Crystal; Case; Theory; Remark; 0 K thermochemical threshold energy [eV]
gas-phase dissociative ionization e⁻ + LaMe3 → LaMe2 + CH3⁺ + 2 e⁻; -; ωB97M-V//ωB97X-D3(BJ); not checked against measurements; 12.55
the gas-phase dissociative electron attachment e⁻ + InF2I → InFI⁻ + F; -; CCSD(T)//ωB97X-D3(BJ); not checked against measurements; 1.20
electron-induced loss of a singly charged hydrogen cation from gas-phase C2H5I leaving neutral CH2ICH2 and 2 free electrons; parent molecule: iodoethane; CCSD(T)//ωB97X-D3(BJ); -; 17.69
process e⁻ + LaCl2(NCO) → LaCl2⁻ + NCO (DEA, gas phase); -; CCSD(T)//ωB97X-D3(BJ); not checked against measurements; 3.81
e + InClI2 → I + InClI+ + 2e (dissociative ionization, gas phase); -; ωB97M-V//ωB97X-D3(BJ); not checked against measurements; 10.23
electron-induced dipolar dissociation of gaseous NiFCl into Cl⁻ and NiF⁺; -; r2SCAN-D4//ωB97X-D3(BJ); not checked against measurements; 10.11
LuH2⁻ formation by electron attachment to gas-phase LuH3 with loss of a neutral hydrogen atom; -; r2SCAN-D4//ωB97X-D3(BJ); not checked against measurements; 2.15
gas-phase ion-pair formation e⁻ + BMe(OiPr) → B(OiPr)⁺ + CH3⁻ + e⁻; -; B2GP-PLYP-D3(BJ)//ωB97X-D3(BJ); not checked against measurements; 10.84
electron-attachment-induced cleavage of vapor-phase CF3CH2OH into neutral CF3CHOH and the atomic hydrogen anion; parent molecule: 2,2,2-trifluoroethanol; PBE0-D3(BJ)//ωB97X-D3(BJ); not checked against measurements; 3.30
gas-phase ion-pair formation e⁻ + PH2(NHMe) → PH2⁻ + NHMe⁺ (rearranged) + e⁻; -; ωB97M-V//ωB97X-D3(BJ); not checked against measurements; 7.80
the gas-phase dissociative electron attachment e⁻ + HfCp(OH) → Hf(OH)⁻ + Cp; -; ωB97M-V//ωB97X-D3(BJ); "not checked against measurements; spin-contaminated; an electronic state is unsure"; 4.47
gas-phase dissociative electron attachment e⁻ + Hf(NEt2)4 → Hf(NEt2)3 + NEt2⁻; -; ωB97M-V//ωB97X-D3(BJ); not checked against measurements; 3.52
e + SF3Cl → Cl + SF3+ + 2e (dissociative ionization, gas phase); -; ωB97M-V//ωB97X-D3(BJ); not checked against measurements; 10.67
gas-phase ion-pair formation e⁻ + WO2Me → WO2⁻ + CH3⁺ + e⁻; -; CCSD(T)//ωB97X-D3(BJ); "not checked against measurements; some of this molecule's thresholds have a large triples correction; spin-contaminated"; 11.01
e + WOCl2 → O + WCl2+ + 2e (dissociative ionization, gas phase); -; CCSD(T)//ωB97X-D3(BJ); "not checked against measurements; some of this molecule's thresholds have a large triples correction; a ground state's spin is unsure"; 15.70
electron-induced dipolar dissociation of gaseous SiH2Cl into H⁻ and SiHCl⁺; -; CCSD(T)//ωB97X-D3(BJ); not checked against measurements; 10.94
the gas-phase dissociative electron attachment e⁻ + SnH3(SMe) → SnH3 + SMe⁻; -; ωB97M-V//ωB97X-D3(BJ); not checked against measurements; 1.09
electron-induced dipolar dissociation of gaseous RuHF3 into F⁻ and RuHF2⁺; -; r2SCAN-D4//ωB97X-D3(BJ); "not checked against measurements; a ground state's spin is unsure"; 10.35
electron-attachment-induced cleavage of vapor-phase HfHCl3 into neutral HfCl3 and the atomic hydrogen anion; -; B2GP-PLYP-D3(BJ)//ωB97X-D3(BJ); not checked against measurements; 2.68
gas-phase dissociative electron attachment e⁻ + SiMe3(CH2tBu) → SiMe2(CH2tBu)⁻ + CH3; -; ωB97M-V//ωB97X-D3(BJ); not checked against measurements; 2.91
e + HCOOH → O + HOCH+ + 2e (dissociative ionization, gas phase); parent molecule: formic acid; CCSD(T)//ωB97X-D3(BJ); -; 16.35
the gas-phase dissociative ionization e⁻ + (SiH3)2O → SiH2(OSiH3)⁺ + H + 2 e⁻; -; r2SCAN-D4//ωB97X-D3(BJ); not checked against measurements; 11.01
gas-phase dipolar dissociation e⁻ + PH2(SiH3) → PH2⁻ + SiH3⁺ + e⁻; -; CCSD(T)//ωB97X-D3(BJ); not checked against measurements; 9.86
gas-phase dissociative ionization e⁻ + RhCp(NCMe) → RhCp + MeCN⁺ + 2 e⁻; NCMe: acetonitrile; PBE0-D3(BJ)//ωB97X-D3(BJ); not checked against measurements; 12.95